- Mg3HgS3Se (space group Cm): r2SCAN mean Hg-site bond distance (CN = 4) 2.582 Å
- Hg6SSe2Te3 (space group Pm, #6): r2SCAN mean Hg-site bond distance (CN = 4) 2.747 Å
- Hg2As3Br (space group C2/c, #15): r2SCAN mean Hg-site bond distance (CN = 4) 2.858 Å
- HgCd2STe2 (space group C2): PBEsol mean Hg-site bond distance (CN = 4) 2.918 Å
- YHgNS (space group R-3m, #166): r²SCAN+D3(BJ) (remark: doubtful: two programs disagree under rVV10) mean Hg-site bond distance (CN = 4) 2.524 Å
- ordered HgS0.25Se0.75 (space group Cm, #8): r2SCAN mean Hg-site bond distance (CN = 4) 2.650 Å